cobalt copper antimonide Co₃Cu₃Sb₂ in #99 / PET-OMat-S (machine-learned potential) / bulk elastic modulus: 124 GPa
Hf₂PtZn intermetallic in #99 / MACE-MPA-0 (machine-learned potential) / bulk elastic modulus: 138 GPa
AlGaN2 in P4/mmm / PBE+D3 / bulk elastic modulus: 240 GPa
ordered Cd₀.₅Zn₀.₅S₀.₂₅Te₀.₇₅ in #8 / PET-OMAD-S (machine-learned potential) / bulk elastic modulus: 48 GPa
NbMoSi4 in Cmmm, on the lattice of CoMoSi4 / PET-OMat-S (machine-learned potential) / bulk elastic modulus: 258 GPa
Ga₄PN₃ in #215, lattice fixed to that of Ga₄AsN₃ / PET-OMAD-S (machine-learned potential) / bulk elastic modulus: 119 GPa
tantalum vanadium nitride Ta₅VN₃ in #8 / MACE-MPA-0 (machine-learned potential) / bulk elastic modulus: 294 GPa
yttrium scandium nitride YScN₂ in #141 / DFT (PBE) / bulk elastic modulus: 175 GPa